Calculated properties

[HSEsol] silicon mononitride (Pnnm), at 8 GPa: calculated smallest direct gap = 3.041 eV
[r2SCAN+D3(BJ)] Hf3Zr3S2Se10 (Cm): calculated smallest direct gap = 0.774 eV
[HSE] Na₂AgCoCl₆ (P3̄m1): calculated smallest direct gap = 2.565 eV
[GLLB-SC] potassium hexafluorophosphate (R3̄), +3.6% shear strain between [0001] and [11-20] (remark: doubtful: the cell may not be fully relaxed): calculated smallest direct gap = 12.98 eV
[mTASK] Cs₂InSb (P2₁/m), -0.5% uniaxial strain along [010]: calculated smallest direct gap = 1.612 eV
[rev-vdW-DF2] TlH₂N (P2₁/m), +1.5% biaxial strain in the (001) plane (remark: doubtful: a label or description may not fit the structure that was computed): calculated smallest direct gap = 0.987 eV
[LDA] carbon disulfide (Pnma): calculated smallest direct gap = 3.355 eV
[HSE] MgCdS₂ (Cm): calculated smallest direct gap = 3.167 eV
[TM] Pb₃ZnS₄ (R3̄m): calculated smallest direct gap = 0.534 eV
[r²SCAN] CsTlPdSe2 (Imm2): calculated smallest direct gap = 0.895 eV
[r²SCAN] CdSnSTe (P21/m) (remark: doubtful: the gap is so narrow that the bands may be crossed or inverted): calculated smallest direct gap = 0.201 eV
[GGA-PBEsol] Mg₂AsP₇ (P1), -1% uniaxial strain along [001]: calculated smallest direct gap = 0.435 eV